Computed values

Compound  Case  Functional  Remark  NQCC C_Q for Ga-71 [MHz]  Asymmetry parameter of the nuclear quadrupole interaction
InGaZnO4 (amorphous, quench rate = 270 K/ps)  Ga atom (neighbours O at 1.81, 1.87, 1.89 and 1.90 Å; nearest metal Ga at 2.97 Å; 2.11 Å from the defect) at an O vacancy (charge +2; the missing O was bonded to 2 In and 1 Ga; nearest metals Ga at 2.1 Å, In at 2.4 Å, In at 2.8 Å, Ga at 3.5 Å and In at 3.8 Å)  r²SCAN  such values missed their lab check; a learned potential made the glass; includes a lasting rearrangement of the glass  36.6  0.38